HSE06 predicts that In substituting for Zn in FrZnAs in P63/mmc (1 in 8) has a computed largest Eg near the Fermi energy of 0.395 eV and a computed electronic gap between occupied and empty levels of 0.000 eV.